With DFT (PBEsol), we obtain for AlInO3 (space group R32, No. 155) a theoretical band gap of 2.47 eV. With r2SCAN meta-GGA, we obtain for the (100) titanium orthosilicate surface (space group C2/m, No. 12) (8.9 Å thick) an average nearest-neighbor distance ⟨dNN⟩ of 1.783 Å, a distance between the top and bottom atomic planes of the slab of 7.480 Å and a minimum atomic pair distance r_min of 1.674 Å. With LAK, we obtain for a 2D sheet of SSeW (space group R3m, No. 160) (2 monolayers) (remark: doubtful) a conduction-band effective mass of 0.35 mₑ. With r2SCAN meta-GGA, we obtain for CoPd2RuSi8 (space group R-3m, No. 166) a density of states N(E) averaged over approximately EF ± 0.4 eV of 0.267 states/eV per atom. Calculations on a (010)-cut slab of MnNb (~11 Å thick ({110} of the parent cubic lattice)) with DFT (PBE) yield a net magnetic moment μ of 0.41 μB/atom. Calculations on the Sb_Te defect (site 4 of 4) in Mo4SSe3Te4 (space group P3m1, No. 156) (1-in-12 replacement) with rVV10 yield a substitutional energy of 0.97 eV. With DFT (PBE), we obtain for LiMnNaO8Ta3 (space group R3m, No. 160) a net magnetic moment μ of 0.15 μB/atom. Calculations on a neutral Ti vacancy (next to 6 S) in Ti2S3Se (space group P3m1) (24-atom cell) with r2SCAN+rVV10 (remark: doubtful: the average over energy may be far from the value at the Fermi level itself, and can even change the other way) yield a density of states N(E) averaged over approximately EF ± 0.4 eV of 0.392 states/eV per atom. With r2SCAN meta-GGA, we obtain for the Sn_Al defect (next to 4 As) in Al5As3P2 (space group I-4m2, No. 119) (1-in-15 replacement) a lattice parameter a of 3.972 Å, a c-axis lattice parameter of 28.14 Å, a mean dopant-site bond length (CN = 4) of 2.635 Å and a ΔV/V (per-atom volumes) of 1.491 %. Calculations on the (11-20) surface of CdZnTe2 (space group P3m1) (4.5 Å film) with PBE+D3(BJ) yield a theoretical min. direct gap of 2.729 eV. With optB88-vdW, we obtain for the Vac_Se^{×} defect (site 1 of 2) in Hf3S4Se2 (space group P3m1, No. 156) (36-atom simulation cell, with respect to the elemental phases) (remark: doubtful: it includes the strain energy of another functional's geometry) a defect formation enthalpy ΔHf of 3.61 eV. Calculations on the (110) fluorite-type cobalt disilicide surface (9.4 Å thick) with rev-vdW-DF2 yield a work function φ of 5.07 eV. Measurements on CoSi2 (Fm-3m) find a work function of 4.55 eV (polycrystal). With HSE06 hybrid DFT, we obtain for the Vac_Sr^{×} defect (9-fold site) in strontium disilicide (space group Pnma, No. 62) (periodic cell with 24 atoms) (remark: doubtful) a total spin moment per cell of 0.500 Bohr magnetons and a maximum site-projected spin moment of 0.064 Bohr magnetons. With DFT (PBEsol), we obtain for the (11-20) Sb2SrZn2 surface (space group P-3m1, No. 164) (6.7 Å thick) a VBM depth below vacuum of 3.77 eV. With MACE-MPA-0 (machine-learned potential), we obtain for the Vac_O^{×} defect (site 4 of 6) in AlGaIn2O6 (space group Cm, No. 8) (30-atom simulation cell, with respect to the elemental phases) a defect formation enthalpy ΔHf of 4.93 eV. Calculations on NaInF4 (space group R-3m) with DFT (PBE) yield a conduction-band effective mass of 0.56 mₑ.